1. Ag4Al [Immm], at 15 GPa: HSE D(E) averaged from about 0.2 eV below to about 0.2 eV above E_F 0.196 states/eV per atom
2. NbVRh₄Sn₂ [Cmmm]: r²SCAN (remark: not the ground state) formation energy -0.52 eV atom⁻¹